Q: What does DFT (r2SCAN) give for Ag2Ba2Sn (C2/c, #15)?
A: The field gradient Vzz (Sn) is 7.65 ×10²¹ V/m² and the field gradient's asymmetry (Sn) is 0.03.

Task: estimate the r2SCAN+rVV10 result for AgLaS2SeSr (Cmcm, #63).
Answer: field gradient Vzz (S) 5.80 ×10²¹ V/m², field gradient's asymmetry (S) 0.06, quadrupole coupling size (S) 9.73 MHz and highest NQR line (S) 4.87 MHz

Task: estimate the DFT (r2SCAN) result for Ni3YZn2 (Cmmm, #65).
Answer: field gradient Vzz (Y) 9.63 ×10²¹ V/m², field gradient's asymmetry (Y) 0.45, field gradient Vzz (Zn) 6.74 ×10²¹ V/m², field gradient's asymmetry (Zn) 0.28, quadrupole coupling size (Zn) 19.9 MHz and highest NQR line (Zn) 5.87 MHz

Q: What does DFT (r2SCAN) give for IrMg2RhSn4 (Amm2, #38)?
A: The field gradient Vzz (Rh) is -2.01 ×10²¹ V/m² and the field gradient's asymmetry (Rh) is 0.87.